Computed values

orthorhombic lanthanum yttrium oxide in Pnma, (001) face, film thickness 11.7 Å | HISS (remark: doubtful: it includes the strain energy of another functional's geometry) | specific surface energy 1.25 J/m^2
LaBrI$_{2}$ in P2$_{1}$/m, (001) face, film thickness 22.5 Å | r²SCAN | specific surface energy 0.05 J/m^2
Ti$_{4}$InGeN$_{2}$ in P$\bar{6}$m2, (11$\bar{2}$0) face, film thickness 4.5 Å | r²SCAN+SOC (remark: doubtful: it includes the strain energy of another functional's geometry) | specific surface energy 1.90 J/m^2
In$_{2}$Ga$_{3}$As$_{2}$Sb$_{3}$ in Imm2, (100) face, film thickness 4.3 Å | GGA-PBEsol | specific surface energy 0.45 J/m^2
AgCd$_{2}$GaSe$_{4}$ in Cm, (010) face, film thickness 10.4 Å | HSE | specific surface energy 0.21 J/m^2
ZrO$_{2}$ (zirconia) in C2/m, (110) face, film thickness 9.0 Å | GGA-PBEsol | specific surface energy 0.79 J/m^2; vs experiment: ZrO2 (monoclinic, P21/c): mean surface energy 2.9 J/m² (surface enthalpy, hydrated surface, averaged over facets, calorimetry on nanoparticles)
triclinic thallium antimony sulfide, (001) face, film thickness 11.2 Å | r²SCAN+SOC (remark: doubtful: it includes the strain energy of another functional's geometry) | specific surface energy 0.16 J/m^2
MgRh$_{2}$Si in Fm$\bar{3}$m, (110) face, film thickness 8.4 Å | GGA-PBEsol | specific surface energy 1.59 J/m^2
CuInSn$_{2}$ in P4/mmm, (110) face, film thickness 11.3 Å | r²SCAN | specific surface energy 0.33 J/m^2
InAlP$_{2}$ in I$\bar{4}$2d, (110) face, film thickness 6.0 Å | r²SCAN | specific surface energy 0.93 J/m^2
Ba$_{2}$Ti$_{3}$Se$_{8}$ in C2/m, (110) face, film thickness 13.2 Å | GGA-PBEsol | specific surface energy 0.25 J/m^2
BaWN$_{3}$ in C2/m, (010) face, film thickness 7.7 Å | r²SCAN+D3(BJ)+SOC (remark: doubtful: it includes the strain energy of another functional's geometry) | specific surface energy 0.90 J/m^2
InSn$_{3}$ in P$\bar{6}$m2, (11$\bar{2}$0) face, film thickness 4.9 Å | GGA-PBEsol | specific surface energy 0.47 J/m^2
Ag$_{4}$Cu in C2/c, (001) face, film thickness 4.6 Å | r²SCAN+rVV10 (remark: doubtful: it includes the strain energy of another functional's geometry) | specific surface energy 1.20 J/m^2
Nb5Pd4Au in P4/mmm, (101) surface, 11.1 Å film | GGA-PBEsol | specific surface energy 2.46 J/m^2
La$_{3}$AuGa$_{3}$Ge$_{2}$ in P$\bar{6}$2m, (10$\bar{1}$0) face, film thickness 12.6 Å | N12 (remark: doubtful: it includes the strain energy of another functional's geometry) | specific surface energy 1.02 J/m^2
Y$_{3}$NiCu$_{2}$Al$_{3}$ in P$\bar{6}$2m, (10$\bar{1}$0) face, film thickness 6.0 Å | LDA (remark: doubtful: it includes the strain energy of another functional's geometry) | specific surface energy 1.76 J/m^2
Na$_{5}$InO$_{4}$ in Pmmn, (100) face, film thickness 11.0 Å | LDA (remark: doubtful: it includes the strain energy of another functional's geometry) | specific surface energy 0.93 J/m^2
Cu$_{2}$ZrS$_{3}$ in C2/m, (110) face, film thickness 10.9 Å | HSE | specific surface energy 0.51 J/m^2
RuIr in Pmma, (001) face, film thickness 4.7 Å | r²SCAN+rVV10 (remark: doubtful: it includes the strain energy of another functional's geometry) | specific surface energy 3.08 J/m^2
Tl$_{2}$Cu$_{2}$HfS$_{4}$ in C2/m, (010) face, film thickness 5.6 Å | LDA (remark: doubtful: it includes the strain energy of another functional's geometry) | specific surface energy 0.78 J/m^2
Cu$_{4}$Al in I4/m, (110) face, film thickness 12.2 Å | N12 (remark: doubtful: it includes the strain energy of another functional's geometry) | specific surface energy 1.80 J/m^2
TaPd$_{5}$Zn$_{4}$ in P4/mmm, (110) face, film thickness 8.0 Å | HSE (remark: doubtful: it includes the strain energy of another functional's geometry) | specific surface energy 1.63 J/m^2
Li$_{2}$CN$_{2}$ (lithium cyanamide) in I4/mmm, (100) face, film thickness 7.3 Å | LDA (remark: doubtful: it includes the strain energy of another functional's geometry) | specific surface energy 0.47 J/m^2